Formula & Symmetry & Case & Theory & Remark & Result \\
\hline
Mg3RhAg2 & P4/mmm & - & vdW-DF3-opt1 & - & average DOS within approximately ±0.4 eV of the Fermi level 0.315 states/eV per atom \\
Sr$_{2}$CdO$_{3}$ & Immm & neutral F$_{i}$, 30-atom supercell & r2SCAN+D4 & - & computed widest gap in the density of states around E$_{F}$ 2.212 eV; computed HOMO-LUMO energy gap ΔE$_{HL}$ 0.376 eV \\
AuAg$_{2}$ & Immm & Cd$_{Au}$, 1 in every 9 substituted & r2SCAN meta-GGA & doubtful & ΔE$_{sub}$ 0.02 eV \\
ZnSnSCl$_{2}$ & Cmcm & - & GW (G₀W₀@r2SCAN) & - & computed bandgap energy 3.62 eV \\
LaYPd$_{4}$Al$_{2}$ & P$\bar{6}$m2 & Cd$_{Al}$, 1 in every 8 substituted & HSE06 hybrid DFT & doubtful: it includes the strain energy of another functional's geometry & ΔE$_{sub}$ 0.99 eV \\
W$_{2}$S$_{3}$Se & Pc & neutral S$_{W}$ (next to 4 S and 2 Se), 48-atom simulation cell, with respect to the elemental phases & r2SCAN+D3(BJ) & - & ΔE$_{f}$ 5.74 eV \\
NaAgF6 & R-3 & K substituting for Na, 1 in 4 & HSE06 hybrid DFT & - & computed widest gap in the density of states around E$_{F}$ 3.434 eV; computed HOMO-LUMO energy gap ΔE$_{HL}$ 3.434 eV \\
In$_{2}$AlAs$_{3}$ & C222$_{1}$ & - & r2SCAN meta-GGA & - & a 5.967 Å; b 17.82 Å; cell length c 5.960 Å \\